First-principles data

formula	symmetry	case	theory	workfunction [eV]
orthorhombic Bi2Ti(010)	Fddd	film thickness 10.1 Å	mTASK	3.7
LaGa3	C2/m	(010) surface, 10.6 Å film	LDA	3.9
PdMoV2	-	film with its surfaces parallel to the (110) planes, t ≈ 11 Å, outermost Pd atoms replaced with Zn	r²SCAN	4.7
CaZn2GaSi	I-4m2	(100) surface, 6.0 Å film	mBEEF	4.0